DFT results

[r2SCAN] Cu4Ca2GeP3 (space group P-4m2): absorption of a small sphere in water (400 to 700 nm) = 16 μm²/μm³, absorption of a small sphere in water (700 to 1350 nm) = 6.7 μm²/μm³
[r2SCAN shifted to the HSE06 gap] Ti2MnLi3S6 (space group C2/m): refractive index at long wavelengths = 2.96, electronic permittivity = 8.79, refractive index at 589 nm = 2.72, birefringence at long wavelengths = 0.630, birefringence at 589 nm = 1.645, onset of direct absorption at 1 per μm = 1.37 eV